{"compound": "monoclinic P21/c Hf0.5Zr0.5O2 doped with 12.5% Ce on the cation sites", "system": "zero pressure, one Hf14Zr14Ce4O64 SQS", "method": "HSE06 on r²SCAN+rVV10 geometries", "remark": "not checked against measurements", "E_HOMO − E_HOMO(polar Pca2_1 phase), anion-aligned [eV]": -0.01, "CBM position referenced to the CBM of the polar Pca21 phase, using anion alignment [eV]": 0.07}
{"compound": "gas-phase dissociation In(CH2Ph)Cl2⁺ → In(CH2Ph)Cl + Cl⁺", "method": "ωB97M-V//ωB97X-D3(BJ)", "remark": "not checked against measurements", "E_diss at 0 K [eV]": 8.56}
{"compound": "gas-phase dissociative ionization e⁻ + SnCl2(NEtMe) → SnCl(NEtMe)⁺ + Cl + 2 e⁻", "method": "PBE0-D3(BJ)//ωB97X-D3(BJ)", "remark": "not checked against measurements", "thermochemical threshold at 0 K [eV]": 9.96}
{"compound": "amorphous mixed oxide of indium, gallium and zinc in the atomic proportions 3:1:2", "system": "O atom (bonded to 3 In and 1 Zn; 2.91 Å from the defect) at an O vacancy (charge +2; the missing O was bonded to 2 In and 1 Zn; nearest metals Zn at 2.0 Å, In at 2.3 Å, In at 2.6 Å, Ga at 3.2 Å and Zn at 3.3 Å)", "method": "HSE06 on r²SCAN geometries", "remark": "such values missed their lab check; a learned potential made the glass", "nuclear quadrupole coupling constant C_Q of ¹⁷O [MHz]": -2.04}
{"compound": "gas-phase TaF2(NH2) fragmentation yielding TaF2 and NH2", "method": "PBE0-D3(BJ)//ωB97X-D3(BJ)", "remark": "not checked against measurements; a ground state's spin is unsure", "bond dissociation energy at 0 K [eV]": 4.32}
{"compound": "OH-terminated α-cristobalite SiO2(101) (4.9 single Si-OH per nm²) after uptake of 1.2 HCl per nm²", "system": "1.63 nm² surface cell", "method": "r²SCAN+rVV10", "mean Bader charge before modification of surface O bonded to 1 H of the added atoms [e]": -1.45, "average Bader charge on surface O atoms with 1 added H, after surface modification [e]": -1.34}
{"compound": "the reaction 3 Rh(acac)3(g) + 4 SiH3N(CH3)2(g) → Rh3Si4(s) + 4 CH3NCH2(g) + 9 CH3CCH(g) + 63/8 CH2CO(g) + 9/4 CO2(g) + 8 H2(g) + 45/8 H2O(g)", "system": "acac: acetylacetonate", "method": "ωB97M-V with measured sublimation enthalpies and rev-vdW-DF2's formation energy of the solid", "remark": "this method missed its lab check", "ΔH_298K for the reaction [eV]": 23.53}
{"compound": "OH-terminated amorphous HfO2 (6.7 OH nm⁻²)", "system": "reaction C2H5O* + H* → EtOH at a full inhibitor layer of ethanol (bound by EtOH + OH* → C2H5O* + H2O; 5.9 per nm²), 1.19 nm² supercell", "method": "transition-state theory on optB88-vdW//r²SCAN+rVV10", "remark": "r2SCAN+rVV10 missed its lab check on layers' densities and losses; one patch of a glass that a learned potential made; the loss may only thin the layer", "log10 of the net turnover frequency in s⁻¹ at 150 °C, neglecting competing reactions": 6.9, "log10 of the net turnover frequency in s⁻¹ at 250 °C, neglecting competing reactions": 8.9, "log10 of the net turnover frequency in s⁻¹ at 350 °C, neglecting competing reactions": 10.0, "log10 of the net turnover frequency in s⁻¹ at 450 °C, neglecting competing reactions": 10.6}
{"compound": "zinc-blende InSb", "space_group": "F-43m", "system": "Ga on In's site", "method": "r²SCAN+rVV10", "Bader charge of the Ga atom in charge state 0 [e]": 0.41}
{"compound": "reaction Ti(CH3)(Cp)* → Ti(CH3)* + (Cp)* on Al-terminated Al3Ti(110)", "method": "rev-vdW-DF2", "remark": "this method puts whole depositions too far uphill", "ΔE of reaction with adsorbates at infinite separation [eV]": 1.29}
{"compound": "aqueous cleavage of the Si-Si bond of SiH(OH)-SiH2 in the ring SiH(OH)(SiH2)4 (a cluster model of amorphous silicon) by HF", "system": "extra explicit waters: 3, etchant: 1 M, mechanism: associative", "method": "LC-ωPBE-D3(BJ)/SMD//B3LYP-D4", "remark": "this method missed its lab check", "ΔG‡(25 °C, largest rise from reactants or any earlier minimum) [kJ mol⁻¹]": 87.3, "decadic logarithm of the Eyring–Polanyi rate per bond in s⁻¹ at 25 °C with etchant at 1 mol dm⁻³": -2.5}
{"compound": "surface reaction SiHF2_ads → SiHF_ads + F_ads on single-crystal Mo(111)", "method": "rev-vdW-DF2", "remark": "not checked against measurements", "ΔE of reaction with adsorbates at infinite separation [eV]": -0.09}
{"compound": "La-doped m-Hf0.5Zr0.5O2 (P21/c), 6.25 cat% La, with 1.56% compensating O vacancies", "system": "zero pressure, one Hf15Zr15La2O63 SQS", "method": "r²SCAN+rVV10", "remark": "not checked against measurements", "energy difference from the polar Pca2_1 phase, E − E(Pca2_1) [meV per formula unit]": -11.5}
{"compound": "Si", "space_group": "Fd-3m", "system": "γ-line for a rigid shift of 1/6[11-2] on the (111) plane, slip between the narrowly spaced planes (glide set), biaxial in-plane strain of −2%", "method": "PBEsol on r²SCAN geometries", "remark": "not checked against measurements", "unstable stacking-fault energy, relaxed only along the normal [mJ/m²]": 1800, "generalized stacking fault energy (GSFE) at the end of the slip path, relaxed only normal to the fault plane [mJ/m²]": 10.6}
{"compound": "LiF(100) surface", "system": "reaction Li* + F* + CH3CN(g) → Li vacancy + LiF(CH3CN)(g) at a top Li atom (originally bonded to 5 F), 1.18 nm² surface cell", "method": "HSE06-D3(BJ)//r²SCAN+rVV10", "remark": "not checked against measurements", "total reaction energy per atom removed [eV]": 3.36}
{"compound": "In-Zn-O in the amorphous phase (In:Zn at. ratio 1:1)", "system": "In atom (neighbours O at 2.07, 2.09, 2.10 and 2.23 Å; H at 1.95 Å; nearest metal In at 3.11 Å; 1.95 Å from the defect) at interstitial H (charge -1; as H on metal; nearest metals In at 2.0 Å, In at 2.0 Å, Zn at 2.8 Å, In at 2.9 Å and In at 3.8 Å)", "method": "r2SCAN", "remark": "not checked against measurements; a learned potential made the glass; usually not the lowest form at this charge; without the cell's charged background, about 0.2 eV higher per unit of positive charge; with the core hole its sign may differ", "initial-state In 1s core-level shift (CLS) from the mean In binding energy in the defect-free film [eV]": 0.07, "In 1s binding energy shift in the initial-state approximation, relative to the same atom without the defect [eV]": -0.17}